DFT (r2SCAN) run on CsEu(CO3)2 in C2/c finished: effective density of states in the valence band at 300 K = 1.4e+20 cm^-3, valence-band separation Ev1 − Ev2 within the VBM spin channel = 0.00 eV, energy spacing ΔE between the α- and β-spin valence-band tops = 0.34 eV
r2SCAN+U run on KYbFeO3 in Cmcm, no. 63 finished: effective density of states in the valence band at 300 K = 5.2e+20 cm^-3, valence-band separation Ev1 − Ev2 within the VBM spin channel = 0.00 eV, energy spacing ΔE between the α- and β-spin valence-band tops = 0.06 eV
DFT (r2SCAN) run on Li2GdIO6 in R-3 finished: effective density of states in the valence band at 300 K = 2.8e+20 cm^-3, valence-band separation Ev1 − Ev2 within the VBM spin channel = 0.00 eV, energy spacing ΔE between the α- and β-spin valence-band tops = 0.11 eV
r2SCAN+rVV10 run on Cs2RbEuCl6 in R-3m, no. 166 finished: effective density of states in the valence band at 300 K = 2.3e+20 cm^-3, valence-band separation Ev1 − Ev2 within the VBM spin channel = 0.00 eV, energy spacing ΔE between the α- and β-spin valence-band tops = 0.34 eV
r2SCAN+U run on BaCr(PO4)2 in P-3 finished: effective density of states in the valence band at 300 K = 5.4e+20 cm^-3, valence-band separation Ev1 − Ev2 within the VBM spin channel = 0.00 eV, energy spacing ΔE between the α- and β-spin valence-band tops = 0.44 eV
r2SCAN+U run on Cd2Cr3O8 in P-1, no. 2 finished: effective density of states in the valence band at 300 K = 1.9e+20 cm^-3, valence-band separation Ev1 − Ev2 within the VBM spin channel = 0.21 eV, energy spacing ΔE between the α- and β-spin valence-band tops = 1.00 eV
r2SCAN+U+rVV10 run on K2TlWBr8 in P-1, no. 2 finished: effective density of states in the valence band at 300 K = 8.6e+19 cm^-3, valence-band separation Ev1 − Ev2 within the VBM spin channel = 0.88 eV, energy spacing ΔE between the α- and β-spin valence-band tops = 0.46 eV
r2SCAN+U+rVV10 run on KSrMnBr5 in C2/c, no. 15 finished: effective density of states in the valence band at 300 K = 6.4e+19 cm^-3, valence-band separation Ev1 − Ev2 within the VBM spin channel = 0.02 eV, energy spacing ΔE between the α- and β-spin valence-band tops = 0.30 eV